AgMg2Rh (space group P4/mmm)
functional: DFT-r2SCAN
bulk modulus: 98 GPa

K4Nb3O12U (space group Im-3m)
functional: r2SCAN+U
E_form: -2.9 eV per atom

CaPbSe2 (space group P4/mmm)
functional: r2SCAN+rVV10 shifted to the HSE06 gap
calculated energy difference ΔE (absorption onset minus band gap): 0.25 eV
direct absorption onset at α = 10 μm⁻¹: 1.99 eV
direct contribution to the absorption coefficient at 589 nm: 13 per μm
ideal solar conversion efficiency of a 0.5 micron thick PV cell without phonon-assisted absorption: 26.4 %

Na2HfSnS4 (space group P2/m)
functional: r2SCAN shifted to the HSE06 gap
n(589 nm) for E ⊥ bc: 2.55
refractive index along the b axis at 589 nm: 3.36
n (E ∥ c, λ = 589 nm): 4.41

KSbSiS4 (space group P21/c)
functional: r2SCAN+rVV10
absolute value of eQV_zz/h at the antimony nucleus: 194 MHz
highest Sb NQR frequency: 58.1 MHz
EFG Vzz (Si): -2.02 ×10²¹ V/m²
silicon electric field gradient (EFG) asymmetry parameter: 0.69

F2NiO4 (space group Pca2_1)
functional: r2SCAN+rVV10
EFG Vzz (Ni): -5.03 ×10²¹ V/m²
nickel electric field gradient (EFG) asymmetry parameter: 0.23
absolute value of eQV_zz/h at the nickel nucleus: 19.7 MHz
highest Ni NQR frequency: 9.95 MHz

AgAlMg2 (space group Amm2)
functional: DFT-r2SCAN
EFG Vzz (Ag): 3.87 ×10²¹ V/m²
silver electric field gradient (EFG) asymmetry parameter: 0.95
EFG Vzz (Al): 2.17 ×10²¹ V/m²
aluminum electric field gradient (EFG) asymmetry parameter: 0.27
absolute value of eQV_zz/h at the aluminum nucleus: 7.70 MHz
highest Al NQR frequency: 2.28 MHz

Sc8CTe4Se3 (space group R-3m)
functional: DFT-r2SCAN
E_form: -1.4 eV per atom

In3O7W (space group P1)
functional: r2SCAN+U shifted to the HSE06 gap
refractive index extrapolated to infinite wavelength: 2.30
high-frequency relative permittivity: 5.28
n at 589 nm: 2.42
static electronic birefringence: 0.083
birefringence at 589 nm: 0.152
direct absorption onset at α = 1 μm⁻¹: 1.48 eV

Cu5PuBr12 (space group C2/m)
functional: r2SCAN+U+rVV10
copper 3d density of states at the Fermi energy per eV per copper atom: 0.24
plutonium 6d density of states at the Fermi energy per eV per plutonium atom: 0.017
plutonium 5f density of states at the Fermi energy per eV per plutonium atom: 2.06
bromine 4p density of states at the Fermi energy per eV per bromine atom: 0.14

Al2Y3Zn9 (space group Immm)
functional: DFT-r2SCAN
unscreened Drude plasma energy: 4.13 eV
lowest bare plasma energy over all polarisations: 3.51 eV
energy of the lowest plasmon mode: 13.80 eV
negative of the ratio of the real to the imaginary part of the permittivity at 633 nm: 0.27
solar absorptivity of the opaque material: 37 %
luminous transmittance of a 10 nm thick film: 23 %

Ag2Au3Mg4 (space group C2/m)
functional: DFT-r2SCAN
rigidity modulus: 21.0 GPa
Young's modulus: 58.3 GPa
Poisson's ratio σ: 0.39
mass per unit volume: 9.49 g/cm³
bulk modulus under hydrostatic loading: 87.2 GPa
elastic anisotropy (universal index): 24